First-principles data

Within ωB97M-V//r2SCAN+rVV10, Si(OEt)4 adsorbed on bare rutile SnO2(110) (non-dissociative adsorption, θ = 0.78 nm⁻²) (remark: not checked against measurements; depends on the slab's thickness; at best metastable, as a reacted form is lower in r2SCAN+rVV10) is found to have an adsorption energy E_ads (negative = exothermic) of -2.99 eV.

Within RPBE//rev-vdW-DF2, AlH2(CH3) adsorbed on IrAl(110) exposing both Al and Ir atoms (remark: the same calculation in rev-vdW-DF2 missed its lab check; a bond is so stretched that an adsorbate may be little more than its pieces) is found to have an E_ads (negative if bound) of -3.29 eV and a formation energy E_f with respect to solid aluminum and gaseous CH4 and H2 of -1.74 eV.

Within CCSD(T)-corrected RPA+rSE//r2SCAN+rVV10, SiMe3(OMe) adsorbed on β-Si3N4(0001) with 6.0 NH2 and 6.0 NH per nm² (non-dissociative adsorption, θ = 0.67 nm⁻²) (remark: not checked against measurements) is found to have an adsorption energy E_ads (negative = exothermic) of -0.42 eV.

Within HSE06-D3//r2SCAN+rVV10, atomic Cl on mono-F-terminated Si(111) (adsorbate loading of 0.87 per nm²) (remark: not checked against measurements; an idealized termination; a bond of the surface opens) is found to have an adsorption energy E_ads (negative = exothermic) of -1.57 eV and a ΔE_ads relative to ½ Cl2(g) of -0.26 eV.